Calculations on a Ge–Zn defect pair (Ge_Ga–Zn_Ga) in monoclinic gallium oxide (charge +1, spin 1/2, on the Ga site with 4 O at a mean 1.84 Å and the Ga site with 4 O at a mean 1.84 Å, about C1 symmetry, nucleus: Ga with 4 O at 1.81 to 1.91 Å, 1.91 Å from the atom with the most spin) with r²SCAN on HSE06 geometries (remark: the isotropic part lacks core polarization; in a test radical the isotropic part was over 25% off the all-electron value) yield a ⁶⁹Ga isotropic hyperfine coupling of -66.1 MHz and a ⁶⁹Ga anisotropic hyperfine parameter b (A∥ = a + 2b) of -1.18 MHz. With PBEsol on HSE06 geometries, we obtain for Ga-site Mo in α-gallium nitride (charge +2, spin 1/2, about Cs symmetry, nucleus: Ga with 4 N at 1.92 to 2.03 Å, 3.27 Å from the atom with the most spin) (remark: the isotropic part lacks core polarization) a ⁶⁹Ga isotropic hyperfine coupling of 2.00 MHz and a ⁶⁹Ga anisotropic hyperfine parameter b (A∥ = a + 2b) of -0.60 MHz. Calculations on Ga-site Ir in zinc-blende gallium arsenide (charge +1, spin 1/2, about C3v symmetry, nucleus: Ga with 4 As at 2.44 to 2.48 Å, 4.08 Å from the atom with the most spin, mean of 3 alike) with HSE06 hybrid DFT (remark: sensitive to the k-mesh; rough, as it's sensitive to the k-mesh; the isotropic part lacks core polarization) yield a ⁶⁹Ga isotropic hyperfine coupling of 129 MHz and a ⁶⁹Ga anisotropic hyperfine parameter b (A∥ = a + 2b) of 9.11 MHz.